First-principles data

RPBE on rescaled PBEsol geometries gives the [010]-oriented step edge on the (100) face of Ir in Fm-3m (1 ML high, unreconstructed) (remark: not checked against measurements; not resolved from the numerical error) a step-step interaction coefficient A (energy per unit length A/w², terrace width w) of 254 meV Å.